formula  space group  system  functional  remark  result
polar orthorhombic (Pca21) HfO2 with La on 6.25% of the cation sites and Nb on 6.25% of the cation sites  -  stress-free, one quasi-random Hf28La2Nb2O64 cell, single domain, axis 1 the long one and 3 along the polarization as counted from fluorite  PBEsol  not checked against measurements  elastic stiffness coefficient c11 (Voigt notation) 351 GPa; elastic stiffness coefficient c22 (Voigt notation) 381 GPa; elastic stiffness coefficient c33 (Voigt notation) 363 GPa; elastic stiffness coefficient c23 (Voigt notation) 131 GPa; elastic stiffness coefficient c13 (Voigt notation) 110 GPa; elastic stiffness coefficient c12 (Voigt notation) 143 GPa
low-cristobalite SiO2 (101) facet terminated by single silanols at 4.9/nm²  -  B atom (in C6H19BHfN3O2; bonded to 2 O, and to O of the surface) of the adsorbed product of the step B-O-H* + Hf(NMe2)4 → B-O-Hf(NMe2)3* + HNMe2 (earlier: BCl3 binds at O-H and loses Cl as HCl, then H2O replaces the grafted group's Cl with OH, releasing HCl (twice)), coverage 0.61 per nm²  HSE06 ΔSCF on r²SCAN+rVV10 geometries  not checked against measurements; the product may have lower forms; less sure, as electrons probably drifted into a level that the hole pulls down  ΔEB(B 1s) relative to B bound to 3 Cl in BCl3(g) -1.72 eV
tetragonal (P4mm) BaTiO3(001) sandwiched between short-circuited Au(001) electrodes  -  16 cation planes thick, ending in TiO2 below and BaO above, fcc Au strained to fit the film, abrupt single-domain model, polarized toward the top interface, reached by spontaneous reversal from the opposite polarity  LDA on r²SCAN+rVV10 geometries  the same calculation in HSE06 missed its lab check; sensitive to the k-mesh; a band edge is near the Fermi level in r2SCAN+rVV10, so carriers may spill into the film  electron Schottky barrier height with polarization pointing away from the interface 0.05 eV; Schottky barrier for electrons ΦBn (P toward the contact) 0.20 eV; hole Schottky barrier height with polarization pointing away from the interface 1.73 eV; depth of the valence-band maximum below the electrode Fermi level (P toward the interface) 1.58 eV
cobalt monoaluminide  #221  free-standing 0.55 nm diameter [100] nanowire, 6 atoms per repeat, as Al3Co3  RPBE on rescaled PBEsol geometries  its moments gain little, and may vanish with more k-points  electronic density of states at the Fermi energy, N(EF) 0.827 states/(eV atom)
NiAs-type rhodium monotelluride  -  -  r²SCAN + Boltzmann transport with electron-phonon scattering  this method missed its lab check on Hall coefficients for a constant mean free path  ordinary RH (B ∥ a, B → 0, 295 K) 0.706 ×10⁻¹⁰ m³/C; low-field ordinary Hall coeff. (295 K, B ∥ c, n-type negative) -1.32 ×10⁻¹⁰ m³/C; low-field ordinary Hall constant at 295 K, averaged over field directions (positive if hole-like) 0.030 ×10⁻¹⁰ m³/C
surface reaction CH3N(C)CH2CCH2_ads → CH3N(C)CH2CCH_ads + H_ads on single-crystal Ni(111)  -  -  harmonic transition-state theory on rev-vdW-DF2  this method missed its lab check on barriers  lg(k_fwd/s⁻¹) at 200 °C 11.4; lg(k_fwd/s⁻¹) at 300 °C 11.6; lg(k_fwd/s⁻¹) at 400 °C 11.8; log10(k_rev/s⁻¹) at 300 °C, per site at unit coverages 4.4
clean (110) facet of Mo  -  reaction Mo(NtBu)2(NMe2)2 → Mo(NtBu)(NMe2)2* + NtBu* (Mo(NtBu)2(NMe2)2 = bis(tert-butylimido)bis(dimethylamido)molybdenum) at a full inhibitor layer of acetic acid (bound by AcOH → C2H3O* + O* + ½ H2; 3.9 per nm²), less one molecule per cell,, 1.54 nm² cell, gas at 10 Pa  transition-state theory on rev-vdW-DF2//r²SCAN+rVV10  not checked against measurements; from a constrained structure, not a true saddle; the inhibitors move aside, over an unknown barrier; with estimated vibrations  Ea(from adsorbed state, 250 °C) in the Arrhenius rate law 1.74 eV; log10(k/s⁻¹) from the adsorbed state at 250 °C -7.3; common logarithm of the rate coefficient for the reverse process (per second) at 250 °C -4.4; log10 of the fraction of impinging molecules that react at 250 °C -17.9
Si-O bond-breaking step in PSG wet etching by aqueous HF2⁻ (cluster model Si(OH)3-OPO(OH)2)  -  3 further explicit waters, etchant at 1 mol/L, associative path  ωB97M-V/SMD//B3LYP-D4  this method missed its lab check  G_rel of the reactant complex (RC) at 25 °C, with the infinitely separated reactants set to zero -22.0 kJ mol⁻¹; G(TS1) − ΣG(isolated reactants) at 25 °C (Si–F bond formation and 2 H transfers) 3.3 kJ mol⁻¹; G_rel of the intermediate (adduct, 25 °C, separated reactants as reference) -35.9 kJ mol⁻¹; G(TS2) − G(separated reactants) for the Si–O bond-breaking step at 25 °C -10.3 kJ mol⁻¹; ΔG(separated reactants → product complex) at 25 °C -31.8 kJ mol⁻¹
C2H2 adsorbed on bare Ir(111)  -  coverage 0.98 per nm², intact  RPBE  -  closest bonding distance of adsorbate C to surface Ir 2.04 Å
bare Pt(111)  -  one impact of a neutral 6.8 eV Xe atom, incident at 30° from the normal, on a line that passes 1.38 Å from Pt at the top and 1.12 Å from Pt at the top, slab at 0 K, at the moment of the greatest force on the projectile  r²SCAN molecular dynamics  one trajectory, not a mean  force on the incident particle 12.4 eV/Å; nearest-neighbour projectile–Pt separation dNN 2.15 Å; depth of the projectile relative to the highest host atom (positive below, negative above) -1.88 Å; projectile kinetic energy 2.87 eV
interstitial O2 molecule in a-GaZnO with Ga:Zn = 1:1  -  at a site beside a void where it rests at charge 0 as a triplet O2 molecule, with O bonded to Zn at 2.46 Å, and O bonded to no metal, Fermi level at the conduction band minimum, against O2 gas  HSE06 (relaxed in HSE06)  a learned potential made the glass; not checked against measurements, and a related check on crystals missed; without dispersion; one site in one model  defect formation energy, q = 0 0.81 eV; defect formation energy, q = -1 0.14 eV; defect formation energy, q = -2 -0.84 eV
CH3CHC_ad → CH2CHC_ad + H_ad on PtSi (011) (Si-terminated, axes b < a < c)  -  -  rev-vdW-DF2  not checked against measurements; the surface itself rearranges  energy of reaction with all species adsorbed separately -0.37 eV
low-density amorphous InGaZnO4 (5.24 g/cm³)  -  O atom (bonded to 1 Ga and 3 Zn; 2.87 Å from the defect) at an O vacancy holding one H (charge -1; as H on metal; the missing O was bonded to 1 In, 1 Ga and 1 Zn; nearest metals Ga at 1.8 Å, Zn at 2.1 Å, In at 2.3 Å, Zn at 2.9 Å and Zn at 3.2 Å)  r2SCAN  not checked against measurements; a learned potential made the glass; it may ionize in a larger cell; metals trap two of the electrons, and in HSE06 such forms are almost never as stable as charge +1; without the cell's charged background, about 0.2 eV higher per unit of positive charge; with the core hole its sign may differ  initial-state O 1s binding energy relative to the average for oxygen in the defect-free film 0.81 eV; initial-state O 1s core-level shift (CLS) from the same atom's binding energy in the pristine structure 0.41 eV
the gas-phase dissociative ionization e⁻ + PhCHO → Ph + HCO⁺ + 2 e⁻  -  parent molecule: benzaldehyde  PBE0-D3(BJ)//ωB97X-D3(BJ)  -  Eth (thermochemical, 0 K) 12.58 eV
the reaction SiHN(C(CH3)(NCH3))(CH3)* → SiN(C(CH3)(NCH3))(CH3)* + H* on Si-terminated CoSi2(111)  -  -  r²SCAN+rVV10//rev-vdW-DF2  the same calculation in rev-vdW-DF2 missed its lab check  ETS − EIS, with the adsorbed reactant as initial state 1.18 eV
first intermediate in the aqueous cleavage of the Si-N bond of Si(NHSiH3)(NH2)2-NHSiH3 (a cluster model of silicon nitride) by water  -  3 further explicit waters, in pure water, associative path; at this point: adduct  B3LYP-D4/C-PCM  -  Si-N bond distance (bond to the leaving group) 1.761 Å; silicon–oxygen distance in the new bond 1.727 Å; angle subtended at the central atom by the added group and the leaving group 91 deg